Relaxed structures from a DFT study of the reaction SiH3CH3* → CH3* + SiH3* on Si-terminated NbSi2(10-12) precovered with 3.9 N(CH3)2 per nm²

They can include metastable forms and reference structures, such as a clean host or a free molecule. Learned potentials proposed many of the starting structures, and made any amorphous part.

A slab (C12H36N6Nb27Si60), relaxed in rev-vdW-DF2 with the first 45 atoms held:
141
Lattice="14.3393 0 0 -4.658 10.7008 0 0 0 25" pbc="T T F"
Si 10.837 1.617 6
Si 6.56 2.243 6.037
Si -0.275 5.184 6
Si 9.787 5.81 6.037
Si 2.952 8.751 6
Si -1.325 9.377 6.037
Si 13.782 0.504 6.487
Si 2.67 4.071 6.487
Si 5.897 7.638 6.487
Nb 8.364 0.541 6.881
Si 4.105 1.081 6.863
Nb 11.592 4.108 6.881
Si 7.332 4.648 6.863
Nb 0.479 7.674 6.881
Si 10.559 8.215 6.863
Nb 0.284 2.986 7.313
Nb 3.511 6.553 7.313
Nb 6.738 10.12 7.313
Nb 1.702 0.082 7.744
Nb 4.929 3.648 7.744
Nb 8.156 7.215 7.744
Si 9.119 3.031 7.763
Si -1.993 6.598 7.763
Si 1.234 10.165 7.763
Si 12.238 1.901 8.138
Si 1.126 5.468 8.138
Si 4.353 9.035 8.138
Si 6.803 2.023 8.588
Si 2.526 2.649 8.626
Si 10.03 5.59 8.588
Si 5.753 6.216 8.626
Si -1.082 9.157 8.588
Si 8.981 9.783 8.626
Si 9.748 0.911 9.076
Si -1.364 4.478 9.076
Si 1.863 8.045 9.076
Nb 4.331 0.947 9.47
Si 0.071 1.487 9.451
Nb 7.558 4.514 9.47
Si 3.298 5.054 9.451
Nb 10.785 8.081 9.47
Si 6.525 8.621 9.451
Nb 10.589 3.393 9.901
Nb -0.523 6.96 9.901
Nb 2.704 10.526 9.901
Nb 12.014 0.496 10.305
Si 5.097 3.427 10.344
Nb 4.133 7.627 10.3
Si -2.776 10.564 10.329
Nb 0.9 4.096 10.388
Si 8.326 7.003 10.355
Si 8.211 2.313 10.7
Si 11.412 5.878 10.701
Si 0.331 9.412 10.732
Si 2.779 2.425 11.143
Si 12.87 3.115 11.186
Si 1.764 6.709 11.168
Si 4.934 10.189 11.157
Si 5.934 5.974 11.29
Si 9.175 9.547 11.29
Si 5.745 1.342 11.641
Si 8.908 4.915 11.767
Si -2.188 8.48 11.772
Nb 0.331 1.387 12.035
Nb 3.53 4.907 12.034
Si -0.767 5.43 12.037
Nb 6.705 8.524 12.014
Si 10.455 1.867 12.11
Si 2.53 9.025 12.154
Nb 3.376 0.245 12.429
Nb 6.612 3.761 12.476
Nb 9.818 7.329 12.504
Nb 7.967 0.847 12.806
Si 12.112 0.199 12.892
Nb 11.173 4.405 12.882
Si 4.347 7.411 12.895
Nb 0.067 8.007 12.937
Si 4.303 2.606 13.228
Si 1.326 5.533 13.182
Si 7.39 6.341 13.241
Si -3.669 9.872 13.225
Si 12.805 2.379 13.484
Si 1.829 2.966 13.548
Si 8.962 3.117 13.494
Si -2.145 6.723 13.502
Si 1.052 10.38 13.7
Si 5.007 9.806 13.784
N 6.903 5.194 14.596
N 10.021 8.785 14.577
H 7.934 9.218 14.619
H 4.79 5.428 14.675
N 12.205 3.37 14.87
H 2.709 8.071 14.88
H -0.535 4.772 15.01
N 0.793 8.994 14.955
H 10.728 1.89 15.245
H 8.962 5.16 15.181
H -2.339 8.331 15.215
N 1.709 3.008 15.317
C 5.624 5.15 15.328
C 8.78 9.102 15.301
H 0.635 1.204 15.396
H 6.162 7.793 15.512
N 5.154 9.623 15.527
H 2.761 4.808 15.586
C 7.96 5.056 15.621
C 1.913 8.294 15.603
C -3.338 8.486 15.636
H -0.984 9.962 15.566
H 5.463 4.122 15.693
C -1.267 4.268 15.654
C 11.336 2.617 15.797
H 8.779 0.725 15.871
H 8.889 10.025 15.906
C 1.297 1.815 16.028
H 1.553 7.34 16.029
H 8.556 8.268 15.987
C -0.166 9.372 16
H 7.888 4.069 16.112
H -1.895 5.033 16.142
C 2.469 3.912 16.154
H 5.644 5.826 16.201
H 10.703 7.569 16.175
C 5.686 8.477 16.226
H 2.167 1.185 16.319
H 10.663 3.311 16.329
H -0.724 3.704 16.432
H 7.832 5.842 16.391
H 2.333 8.908 16.421
H -3.287 9.322 16.361
C 4.598 10.61 16.436
H 11.952 2.077 16.542
H -0.581 8.471 16.486
H 3.389 3.434 16.552
H 4.885 7.928 16.763
H 0.336 9.986 16.775
H 0.754 2.08 16.956
H 1.861 4.239 17.02
H 6.439 8.778 16.982
H 10.043 0.335 17.09
H 3.833 10.161 17.1
